First-principles data

With r²SCAN, we obtain for a vanadium substitutional on silicon in CaMnSi2O6 in #15 (1/8 substitution) (remark: not the ground state) a lattice parameter a of 9.981 Å, a length of lattice vector b of 9.066 Å, a lattice constant c of 5.330 Å, an average distance from the dopant site to its 4 nearest neighbors of 1.817 Å and a relative change in mean atomic volume of 0.748 %.
With r²SCAN, we obtain for the (010) face of AuSnInSe3 in #63 (13.9 Å thick film) a conduction band minimum below the vacuum level of 3.98 eV.
Calculations on a lithium substitutional on platinum (Li(Pt)) in Pt2B in #194 (1/16 substitution) with GGA-PBEsol yield a N(E) within ~0.4 eV of E_F of 0.447 states/eV per atom.
Calculations on FePd8CuNi in #8 with GGA-PBEsol yield a N(E) within ~0.4 eV of E_F of 1.141 states/eV per atom, a spin polarisation near the Fermi level of -30.94 %, a highest spin magnetic moment among all atomic sites of 3.321 Bohr magnetons and a mixing enthalpy with respect to C2/m FePd8Cu2 and C2/m FePd8Ni2 of 4.124 meV per atom.
With TM, we obtain for Ca5PdAg4 in #123 (remark: doubtful: it includes the strain energy of another functional's geometry) a formation energy per atom of -0.24 eV/atom.
Calculations on the (010) face of Cs2BaI4 in #12 (10.1 Å thick film) with HSE yield a calculated smallest direct gap of 4.511 eV.
With vdW-DF-C09, we obtain for a (110) film of Ir2ZnAl (about 13 Å thick) a WF of 4.99 eV.
With evGW0@r2SCAN, we obtain for CdZn3Te4 in P1 a calculated widest band gap in the vicinity of the Fermi level of 2.099 eV and a calculated highest occupied to lowest unoccupied eigenvalue gap of 2.099 eV.
Calculations on a (001) film of Ni2PtF8 (thickness: approx. 8 Å, indexing: ordered cell, substitution: Br for outermost F) with HSE yield a highest spin magnetic moment among all atomic sites of 1.777 Bohr magnetons.
Calculations on the (010) face of Ag5SnSe6 in #12 (17.3 Å thick film) with OFR2 (remark: doubtful: it includes the strain energy of another functional's geometry) yield a γ_surf of 0.53 J/m².
Calculations on Bi substituting for Sn (site 1 of 3) in PdSn5 in Fmmm (1 in 20) with HSE yield a N(E) within ~0.4 eV of E_F of 0.383 states/eV per atom.
With GGA-PBEsol, we obtain for a (001) film of LaPdIn2 (thickness ≈ 11 Å, Cd substituted for the outermost In) a calculated bandgap of 0.00 eV.
Calculations on a neutral vacancy on the lanthanum sublattice (V(La)) in Mg2LaZn4 in #139 (28-atom simulation cell) with HISS yield a N(E) within ~0.4 eV of E_F of 0.249 states/eV per atom.
Calculations on HgBi2 in #164 with HSE (remark: doubtful) yield an avg. Fermi velocity v_F of 7.309 10⁵ m/s.
Calculations on the (11-20) face of UCuGe in #187 (4.1 Å thick film) with GGA-PBEsol yield an average nearest-neighbor distance of 2.630 Å, a slab thickness between the outermost nuclei of 2.405 Å and a shortest interatomic distance d_min of 2.541 Å.
Calculations on Sc2SbS in #166 with HSE yield a N(E) within ~0.2 eV of E_F of 0.372 states/eV per atom and an avg. Fermi velocity v_F of 5.804 10⁵ m/s.
Calculations on PdNi2B in #63 with GGA-PBEsol (remark: without LO-TO splitting) yield a highest Γ-point phonon frequency of 557 cm^-1.
With SCAN+rVV10, we obtain for neutral carbon in an interstitial position (C(i)) in MoPt2SiGe2 in #26 (relative to the pure elements, supercell of 24 atoms) (remark: doubtful: it includes the strain energy of another functional's geometry) a formation energy of 2.17 eV.
Calculations on Nb2MoWS6Se2 in #1 with GFN1-xTB (tight binding) yield a calculated bandgap of 0.00 eV.
With GGA-PBEsol, we obtain for Mg8PdAu2 in #71 a volume per atom of 18.9 Å3/atom.
Calculations on CaMn4Al8 in #71 with LAK (remark: not the ground state; doubtful) yield a N(E) within ~0.4 eV of E_F of 0.615 states/eV per atom.
Calculations on cobalt phosphosulphide in #29 with r²SCAN yield a lattice parameter a of 5.401 Å, a length of lattice vector b of 5.423 Å and a lattice constant c of 5.390 Å.
Calculations on SrLa2Cu3Ag3 in P-62m with PET-OMAD-S (machine-learned potential) (remark: doubtful: it relaxed to a cell whose proportions differ from the given one's by over 8%) yield a K_0 of 54 GPa.
Calculations on the (110) face of Sc4FeAl3 in #123 (4.5 Å thick film) with HSE (remark: doubtful: it includes the strain energy of another functional's geometry) yield a γ_surf of 1.53 J/m².